Crystal & Symmetry & Case & Theory & Remark & Result \\
\hline
β-gallium oxide & C2/m, monoclinic & F substitutional on O neighboring a Ca substitutional on Ga, most favourable atomic arrangement for each defect charge & DD-r2SCAN & the supercell may bias an open shell's anisotropy; not checked against measurements & minimum eigenvalue of the elastic dipole tensor P(q = +1), electron chemical potential at the VBM (positive for a defect that expands the host) 13.9 eV; second-largest principal value of the elastic dipole tensor P$_{ij}$ at q = +1 with the Fermi level at the valence band edge (positive sign for expansion) 17.9 eV; largest elastic dipole eigenvalue at charge +1, Fermi energy at the valence-band maximum (positive if the lattice expands) 19.0 eV \\
monoclinic hafnium oxide & - & Li interstitial neighboring a Sc substitutional on Hf, most favourable atomic arrangement for each defect charge & HSEsol & not checked against measurements & algebraically smallest eigenvalue of P$_{ij}$, the elastic dipole tensor, in the 0 charge state (positive if the crystal expands) -2.6 eV; P$_2$ (q = 0), elastic dipole tensor eigenvalue with P$_1$ ≤ P$_2$ ≤ P$_3$ (positive for expansion) 0.3 eV; largest eigenvalue of the defect force-dipole tensor at charge 0 (positive when the defect expands the lattice) 7.5 eV \\
monoclinic zirconia & P2$_1$/c, monoclinic & La substitutional on Zr neighboring a Ge substitutional on Zr, most favourable atomic arrangement for each defect charge & DD-r2SCAN & the pair may not be bound; not checked against measurements & minimum eigenvalue of the elastic dipole tensor P(q = -3), electron chemical potential at the VBM (positive for a defect that expands the host) 26.4 eV; second-largest principal value of the elastic dipole tensor P$_{ij}$ at q = -3 with the Fermi level at the valence band edge (positive sign for expansion) 32.3 eV; largest elastic dipole eigenvalue at charge -3, Fermi energy at the valence-band maximum (positive if the lattice expands) 41.4 eV \\
magnesium oxide & Fm$\bar{3}$m, cubic & S interstitial, ground-state configuration along the migration path & r2SCAN meta-GGA & a rival form or path lies close; not checked against measurements & algebraically smallest eigenvalue of P$_{ij}$, the elastic dipole tensor, in the 0 charge state (positive if the crystal expands) 26.3 eV; P$_2$ (q = 0), elastic dipole tensor eigenvalue with P$_1$ ≤ P$_2$ ≤ P$_3$ (positive for expansion) 29.0 eV; largest eigenvalue of the defect force-dipole tensor at charge 0 (positive when the defect expands the lattice) 39.5 eV \\
4H-silicon carbide & - & vanadium substitutional on Si neighboring a Ga substitutional on Si, most favourable atomic arrangement for each defect charge & DD-r2SCAN & the pair may not be bound; not checked against measurements & minimum eigenvalue of the elastic dipole tensor P(q = -2), electron chemical potential at the VBM (positive for a defect that expands the host) 14.9 eV; second-largest principal value of the elastic dipole tensor P$_{ij}$ at q = -2 with the Fermi level at the valence band edge (positive sign for expansion) 15.3 eV; largest elastic dipole eigenvalue at charge -2, Fermi energy at the valence-band maximum (positive if the lattice expands) 18.6 eV \\
alpha-alumina & R$\bar{3}$c, rhombohedral & Ga substitutional on Al neighboring a C substitutional on O, most favourable atomic arrangement for each defect charge & DD-r2SCAN & the supercell may bias an open shell's anisotropy; not checked against measurements & algebraically smallest eigenvalue of P$_{ij}$, the elastic dipole tensor, in the 0 charge state (positive if the crystal expands) 10.3 eV; P$_2$ (q = 0), elastic dipole tensor eigenvalue with P$_1$ ≤ P$_2$ ≤ P$_3$ (positive for expansion) 10.5 eV; largest eigenvalue of the defect force-dipole tensor at charge 0 (positive when the defect expands the lattice) 20.9 eV \\